$\mathrm{P_{Se}}$ in Cs$_2$Pt$_3$Se$_4$ (Fmmm, no. 69) (1-in-16 replacement) was studied in r2SCAN, where its a equals 6.685 Å, its lattice parameter b equals 11.43 Å, its lattice constant c equals 14.07 Å, its average distance from the dopant site to its 3 nearest neighbors equals 2.274 Å and its change in cell volume per atom equals -0.196 %.
ScPd$_3$Au$_3$(0001) (R$\bar{3}$, no. 148) (t$_{film}$ = 9.3 Å) was studied in LDA, where its density of states within about 0.2 eV of the Fermi energy equals 0.443 states/eV per atom.
Within HSE06, $\mathrm{Pb_{Ga}}$ in RhCoZnGa (F$\bar{4}$3m, no. 216) (1-in-8 replacement) is found to have a density of states within about 0.4 eV of the Fermi energy of 0.275 states/eV per atom.
ScCuZnAl (F$\bar{4}$3m, no. 216) was studied in SOGGA, where its density of states within about 0.4 eV of the Fermi energy equals 0.295 states/eV per atom.
Within PET-OMAD-S (machine-learned potential), Pb$_2$CdSnSe$_4$ (R3m, no. 160) is found to have a softest optical mode frequency at q = 0 (negative if unstable) of 42.66 cm^-1.
Within HSE06, $\mathrm{In_{Bi}}$ (7-fold site) in beta-BiNbO$_4$ (1-in-4 replacement) is found to have an a of 5.439 Å, a lattice parameter b of 7.604 Å, a lattice constant c of 7.829 Å, an average distance from the dopant site to its 7 nearest neighbors of 2.364 Å and a change in cell volume per atom of -4.085 %.
Neutral $\mathrm{H_{i}}$ in BaScCuTe$_3$ (Cmcm, no. 63) (36-atom cell, μ$_i$ = μ$_i$(pure element)) was studied in PBEsol, where its formation enthalpy equals 1.15 eV.
LaCdInGaAl$_4$ (P4mm, no. 99) was studied in rSCAN, where its density of states within about 0.4 eV of the Fermi energy equals 0.342 states/eV per atom.
Within r2SCAN, $\mathrm{Cs_{Ba}}$ in Ba$_2$CaF$_6$ (Immm, no. 71) (1-in-8 replacement) is found to have an a of 4.264 Å, a lattice parameter b of 6.025 Å, a lattice constant c of 12.51 Å, an average distance from the dopant site to its 8 nearest neighbors of 2.865 Å and a change in cell volume per atom of 1.794 %.
Within r2SCAN, $\mathrm{Sn_{As}}$ in SrRh$_6$GeAs$_3$ (P$\bar{6}$m2, no. 187) (1-in-9 replacement) is found to have an a of 7.262 Å, a lattice constant c of 3.858 Å, an average distance from the dopant site to its 6 nearest neighbors of 2.641 Å and a change in cell volume per atom of 1.363 %.
Within HSE06, Mg$_2$Lu Laves phase(10$\bar{1}$0) (t$_{film}$ = 15.4 Å) is found to have a density of states within about 0.2 eV of the Fermi energy of 0.709 states/eV per atom.
Within HSE06, SrSc$_4$Ni$_5$(110) (P4/mmm, no. 123) (t$_{film}$ = 4.5 Å) is found to have a density of states within about 0.2 eV of the Fermi energy of 0.545 states/eV per atom.
A neutral Ta vacancy in Ta2W2MoRu5 (P2/m) (30-atom cell, from the pure elements) was studied in MACE-MPA-0 (machine-learned potential), where its formation enthalpy equals 1.94 eV.
Within r2SCAN, Li$_2$PdBr$_6$ (P$\bar{3}$1m, no. 162) (remark: doubtful: it includes the strain energy of another functional's geometry) is found to have a ΔE$_f$ of -1.08 eV atom⁻¹.
$\mathrm{Cd_{Sn}}$ in Zr$_6$AuSn (Pm$\bar{3}$, no. 200) (1-in-4 replacement) was studied in r²SCAN-L, where its density of states within about 0.4 eV of the Fermi energy equals 0.915 states/eV per atom.
Within LAK, a neutral Sn interstitial in Pb4Sn2S3Te3 (P3m1) (48-atom cell, from the pure elements) (remark: doubtful: it includes the strain energy of another functional's geometry) is found to have a formation enthalpy of 3.11 eV.
$\mathrm{Bi_{Te}}$ (site 3 of 3) in Hf$_3$ZrS$_5$Te$_3$ (P3m1, no. 156) (1-in-12 replacement) was studied in r²SCAN+D3(BJ), where its density of states within about 0.4 eV of the Fermi energy equals 0.211 states/eV per atom.
Within PBEsol, RuFeIr3 (C2/m) is found to have a density of states within about 0.2 eV of the Fermi energy of 0.986 states/eV per atom, an electron spin polarization in an energy window around E$_F$ of 10.39 %, a polycrystalline shear modulus in the Voigt-Reuss-Hill approximation of 165.3 GPa, an E$_{Hill}$ of 421.7 GPa, a largest atomic spin magnetic moment of 2.157 μ_B and a Voigt-Reuss-Hill Poisson ratio ν$_{VRH}$ of 0.276.
Within PBEsol, RuIr2NiAl4 (P4mm) is found to have a density of states within about 0.4 eV of the Fermi energy of 0.270 states/eV per atom.
TiSiNbGe$_3$ (C2, no. 5) was studied in PBEsol, where its softest optical mode frequency at q = 0 (negative if unstable) equals 111.5 cm^-1.
Within PBEsol, a film, in (0001) orientation, of Ir$_4$Co (roughly 11 Å in thickness, corresponding to a {111} face of the cubic parent) is found to have a density of states within about 0.2 eV of the Fermi energy of 1.247 states/eV per atom, an electron spin polarization in an energy window around E$_F$ of -10.77 % and a largest atomic spin magnetic moment of 1.495 μ_B.
Within SCAN+rVV10, In$_7$As$_3$Sb$_4$ (Cm, no. 8) is found to have a computed HOMO-LUMO gap of 0.000 eV.
$\mathrm{Si_{P}}$ (site 2 of 3) in Ga$_4$NP$_3$ (R3m, no. 160) (1-in-12 replacement) was studied in PBEsol, where its energy of substitution equals 1.66 eV.
Within PBEsol, neutral $\mathrm{Si_{Co}}$ in Fe$_3$CoSi$_4$ (R3, no. 146) (32 atoms per supercell) (remark: doubtful: the result may have an error that comes from the set-up or the analysis) is found to have an average outward displacement of the defect's nearest neighbors of 0.023 Å.
$\mathrm{Sn_{Si}}$ (4-fold site) in Mo$_2$CoNiSi$_2$ (R3m, no. 160) (1-in-8 replacement) was studied in vdW-DF2 (remark: doubtful: it includes the strain energy of another functional's geometry), where its energy of substitution equals 0.70 eV.
YLuZn$_2$P$_2$O$_2$ (P2/m, no. 10) was studied in PBEsol, where its effective mass of electrons equals 0.37 m_e.
HfRuCoAl(110) (F$\bar{4}$3m, no. 216) (t$_{film}$ = 8.6 Å) was studied in PBEsol, where its surface formation energy equals 2.48 J m⁻².
Within r2SCAN, $\mathrm{Pb_{V}}$ (6-fold site) in V$_3$B$_2$ (P4/mbm, no. 127) (1-in-18 replacement) is found to have a density of states within about 0.4 eV of the Fermi energy of 0.402 states/eV per atom.
Within r²SCAN-L, Cs$_3$KNa$_2$As$_2$ (C2/m, no. 12) (remark: doubtful: it includes the strain energy of another functional's geometry) is found to have a ΔE$_f$ of -0.39 eV atom⁻¹.
$\mathrm{Au_{Zn}}$ in Ag$_2$ZnCl$_4$ (I$\bar{4}$, no. 82) (1-in-5 replacement) was studied in HSE06, where its computed largest gap near E$_F$ equals 2.592 eV, its computed HOMO-LUMO gap equals 0.831 eV, its M$_{tot}$ per cell equals 1 μ_B and its largest atomic spin magnetic moment equals 0.329 μ_B.
Within PBEsol, InGaTe$_3$(010) (Cc, no. 9) (t$_{film}$ = 12.8 Å) is found to have a computed minimum direct band gap of 0.860 eV.
Within r²SCAN+D3(BJ)+SOC, a nanosheet of Sn$_4$PtS$_9$Se (Cm, no. 8) (2L) is found to have a cleavage energy of 0.32 J m⁻².